[GGA-PBEsol] ScRhCoSi2 (I-4m2): ΔE_f = -0.94 eV per atom
[vdW-DF2] SrLaCo (Cmcm) (remark: doubtful: it relaxed to a cell whose proportions differ from the given one's by over 8%): average volume per atom = 33.0 A^3/atom
[GGA-PBEsol] Y4Rh3Au (P4/mmm), Y_Rh[0] (site 2 of 2), 32-atom cell, chemical potentials of the pure elements (remark: doubtful): formation enthalpy = 3.11 eV
[r2SCAN meta-GGA] CrOF3 (P41), neutral F vacancy (site 2 of 3), 40-atom cell (remark: doubtful): calculated largest spacing between adjacent energy levels near the Fermi level = 0.634 eV